compound & case & theory & remark & result \\
\hline
non-crystalline HfO2 with 6.7 surface OH groups per square nanometer & reaction O-H* + Hf(NEtMe)4 → O-Hf(NEtMe)3* + HNEtMe (Hf(NEtMe)4 = tetrakis(ethylmethylamido)hafnium) at a full inhibitor layer of ethanol (bound by EtOH + OH* → C2H5O* + H2O; 5.9 per nm²), lateral cell area: 1.19 nm² & rev-vdW-DF2//r²SCAN+rVV10 & not checked against measurements; a lower path may exist; from a constrained structure, not a true saddle; one patch of a glass that a learned potential made & transition-state energy (relative to the separated reactants) 4.80 eV; shift of the transition-state energy by the inhibitor (inhibited less uninhibited surface, each at its best site) 6.55 eV \\
bare Ru(0001) & H2O adsorbed on a full inhibitor layer of benzenethiol (bound by PhSH → C6H5S* + ½ H2; 1.9 per nm²), 1.57 nm² cell & transition-state theory on r²SCAN+rVV10 & this method missed its lab check on layers' densities and losses & Arrhenius activation energy of molecular desorption (250 °C) 0.28 eV; log10 of the prefactor of molecular desorption in s⁻¹ (250 °C) 14.4; log10 of the rate constant of molecular desorption in s⁻¹ (150 °C) 11.0; log10 of the rate constant of molecular desorption in s⁻¹ (250 °C) 11.7; log10 of the rate constant of molecular desorption in s⁻¹ (350 °C) 12.1; log10 of the rate constant of molecular desorption in s⁻¹ (450 °C) 12.4 \\
bare Cu(111) & reaction [C4H9S]* + MoO2Cl2 → Cl* + [C4H9S]MoO2Cl at a full inhibitor layer of butanethiol (bound by BuSH → C4H9S* + ½ H2; 6.1 per nm²), less one molecule per cell,, 1.48 nm² cell, gas at 10 Pa & transition-state theory on r²SCAN+rVV10 & not checked against measurements; with estimated vibrations & log10 of the prefactor of desorption of the gaseous product in s⁻¹ (400 °C) 19.0; log10 of the rate constant of desorption of the gaseous product in s⁻¹ (400 °C) 8.7 \\
bare (110) face of tungsten & dimethylbis(methylcyclopentadienyl)hafnium adsorbed on a full inhibitor layer of butanethiol (bound by BuSH → C4H9S* + ½ H2; 6.1 per nm²), less one molecule per cell,, lateral cell area 1.48 nm², under 10 Pa of gas & transition-state theory on r²SCAN+rVV10 & not checked against measurements; the reference layer relaxed to a lower form; with estimated vibrations & log10 of the equilibrium fractional coverage by the intact molecule, ignoring reactions (250 °C) -9.1 \\
TiN(100) (clean surface) & reaction [C2H5S]* + Ru(EtCp)2 → EtCp* + [C2H5S]Ru(EtCp) (Ru(EtCp)2 = bis(ethylcyclopentadienyl)ruthenium) at a full inhibitor layer of diethyl sulfide (bound by Et2S → C2H5S* + C2H5*; 2.2 per nm²), less one molecule per cell,, lateral cell area 1.78 nm², under 10 Pa of gas & transition-state theory on r²SCAN+rVV10 & not checked against measurements; no saddle was found; the products lie above the transition state; with estimated vibrations & log10 of the net rate per site in s⁻¹, ignoring competing reactions (150 °C) -24.7; log10 of the net rate per site in s⁻¹, ignoring competing reactions (250 °C) -19.3; log10 of the net rate per site in s⁻¹, ignoring competing reactions (350 °C) -15.6 \\
non-crystalline SiO2 with 4.1 surface OH groups per square nanometer & MoO2Cl2 adsorbed on a full inhibitor layer of benzoic acid (bound by PhCOOH + OH* → C7H5O2* + H2O; 3.4 per nm²), less one molecule per cell,, lateral cell area 1.45 nm², under 10 Pa of gas & transition-state theory on ωB97M-V//r²SCAN+rVV10 & not checked against measurements; one patch of a glass that a learned potential made; the slab has a lower form; with estimated vibrations & log10 of the equilibrium fractional coverage by the intact molecule, ignoring reactions (400 °C) -7.1 \\
amorphous RuO2 film on Ru(0001) bearing 3.8 OH/nm² (model of the native oxide on Ru) & reaction RuCpEt(CO)2 → RuC7H5O2* + C2H5* (RuCpEt(CO)2 = dicarbonyl(cyclopentadienyl)(ethyl)ruthenium), lateral cell area 1.57 nm², under 10 Pa of gas & transition-state theory on r²SCAN+rVV10 & this method missed its lab check on sticking probabilities; one patch of a glass that a learned potential made & Arrhenius activation energy of the reaction from the adsorbed state (250 °C) 1.40 eV; log10 of the prefactor of the reaction from the adsorbed state in s⁻¹ (250 °C) 14.4; log10 of the rate constant of the reaction from the adsorbed state in s⁻¹ (250 °C) 0.9; log10 of the reverse rate constant in s⁻¹ (250 °C) -5.5; log10 of the reaction probability per collision (250 °C) -7.4 \\